Crystal  Symmetry  Case  Method  Remark  Result
zinc blende InP  -  N_{P}–Hᵢ pair, charge 0, C3v symmetry, local vibrational mode: the 3rd highest of 4, 2-fold degenerate  r2SCAN  -  Δω_harm (H→D at the defect) -11.4 cm⁻¹; ratio of harmonic wavenumbers before and after replacing the H atom in the defect with deuterium 1.027; ν_harm(¹⁵N) − ν_harm(¹⁴N) for isotopic substitution of the defect N -13.3 cm⁻¹
β-Si₃N₄(0001) covered with NH₂ (6.0 nm⁻²) and NH (6.0 nm⁻²)  -  band of the Si-N stretch of NH2 bonded to Si (3 modes per cell) at the reacting site after the step N-H* + HfBr4 → N-HfBr3* + HBr, computational cell 1.5 nm² in area  r²SCAN+rVV10  the product may have lower forms; less sure, as it couples to atoms that were held  fraction of the band's vibrational character from the assigned motion 59 %
a-GaZnO (Ga:Zn = 1:2)  -  Ga atom (bonded to 4 O; 3.35 Å from the defect) at an O vacancy with one H 4.0 Å away (charge -1; as H on metal; the missing O was bonded to 1 Ga and 2 Zn; the metals nearest to the vacant site are Zn at 1.4 Å, Zn at 1.7 Å, Ga at 2.1 Å, Ga at 3.1 Å and Zn at 3.2 Å)  HSE06 on r²SCAN geometries  such values missed their lab check; a learned potential made the glass; metals trap two of the electrons, and in HSE06 such forms are almost never as stable as charge +1; the sign means little, as η is near 1  ⁷¹Ga quadrupole coupling C_Q (eQV_zz/h) -16.5 MHz
clean Mo(110)  -  C atom (in C2H6Al; bonded to 3 H and Al, and to Mo of the surface) of the adsorbed product of the step AlHMe2 → AlMe2* + H*, surface coverage 0.89 nm⁻²  PBEsol ΔSCF on r²SCAN+rVV10 geometries  not checked against measurements; the product may have lower forms  core-level C 1s binding-energy shift (relative to C bonded to 3 H and Al in gaseous AlHMe2, after adding the adsorbate-free surface's work function) -1.55 eV
Sb2Te3  -  recoiling Te atom, tetradymite structure, bonded to 6 Sb, 140-atom cell at 0 K, at r2SCAN+rVV10's lattice, kicked about 3° off [10-10], 36° from pointing at a bonded neighbour, on a line that passes 1.9 Å from the Sb atom 2.6 Å ahead  r²SCAN molecular dynamics  not checked against measurements  total formation energy of the relaxed defects left by a recoil of 10.9 eV 1.12 eV; total formation energy of the relaxed defects left by a recoil of 11.9 eV 1.12 eV
Ir  Fm-3m  (7 7 -1) surface, unreconstructed, vicinal to (110)  RPBE on rescaled PBEsol geometries  not checked against measurements  work function Φ 4.84 eV
AlP (F-43m) with 6.25% of the Al atoms replaced by Sn (1.5×10²¹ cm⁻³)  -  non-SOC calculation, ordered array of neutral impurities, host at its undoped r2SCAN lattice constants  r2SCAN  the same calculation in HSE06 missed its lab check  electron optical effective mass 0.495 m_0; ω_p (unscreened) 2.06 eV
a Ga vacancy near the interface of Al2O3 on As-terminated In0.5Ga0.5As(001)  -  8.3 Å into the In0.5Ga0.5As from interface 1, the upper As-terminated (001) face of In0.5Ga0.5As against Al2O3, at a site bonded to 4 As  HSE06  one site in one model; one charge is only metastable; the defect moves or rebonds away from this site; not converged with the cell's size; this method missed its lab check; includes rebonding  mass-weighted displacement ΔQ between charge states +1 and -3 23.9 amu^½ Å